[SCAN+rVV10] tetragonal Ti4MoN5 (I4/mmm): mean density of states in a window of roughly ±0.2 eV centred on E_F = 0.423 states/eV per atom
[LDA] Hf2CSe MAX phase, biaxial ε_∥ = +0.8%, (0001) plane: mean density of states in a window of roughly ±0.2 eV centred on E_F = 0.177 states/eV per atom
[HSE06] tetragonal AgAl2S4 (P-42m), biaxially strained by +1.5% in the (001) plane, cell otherwise fixed: mean density of states in a window of roughly ±0.2 eV centred on E_F = 0.533 states/eV per atom, total energy per atom referenced to zero strain = 3.565 meV/atom, mean in-plane normal stress in the tension-positive convention = 1.564 GPa
[rMS-RPBEl] NiPtAu2Ag4 (Pm), +3% biaxial strain in the (001) plane: mean density of states in a window of roughly ±0.2 eV centred on E_F = 0.509 states/eV per atom
[r²SCAN+rVV10] orthorhombic Ru2CuAl6 (Immm), in the Ag2CuAl6 lattice: mean density of states in a window of roughly ±0.2 eV centred on E_F = 0.480 states/eV per atom
[AM05] HfZrLiCuSn4 (Pmm2): mean density of states in a window of roughly ±0.2 eV centred on E_F = 0.478 states/eV per atom
[PBEsol] tetragonal HgSn4S2Te3 (I4/mmm): mean density of states in a window of roughly ±0.2 eV centred on E_F = 0.336 states/eV per atom
[r²SCAN] tetragonal BaMgIn3 (I-4m2), pressurized to 3 GPa: mean density of states in a window of roughly ±0.2 eV centred on E_F = 0.292 states/eV per atom